B3PAsSb in Cm; DFT (PBEsol) (remark: doubtful); average high-frequency dielectric constant 10.55; n_avg (long-wavelength limit, mean over directions) 3.248
PbGe2 in P-3m1; DFT (PBE); ΔHf 0.18 eV per atom
In3AsSb2 in Imm2; vdW-DF-C09 (remark: without LO-TO splitting); maximum zone-center phonon frequency (no LO-TO splitting) 213 cm^-1
IrAsI, freestanding sheet, -1.5% biaxial strain in its plane; DFT-LDA (remark: doubtful); work function Φ 4.61 eV
2H-tungsten diselenide in P63/mmc, -2.4% biaxial strain in the (0001) plane; PBE+D3(BJ); E_strained − E_unstrained 18.12 meV/atom; mean in-plane stress (negative in compression) -6.207 GPa
SnSiO4 in F-43m, on the lattice of TiSiO4; DFT (PBEsol) (remark: without LO-TO splitting); maximum zone-center phonon frequency (no LO-TO splitting) 1220 cm^-1
ZrGeSi4N8 in I-4; PET-OMat-S (machine-learned potential) (remark: without LO-TO splitting); maximum zone-center phonon frequency (no LO-TO splitting) 911 cm^-1
Ru4GeSi3 in R3; DFT (PBEsol); theoretical band-gap energy 0.18 eV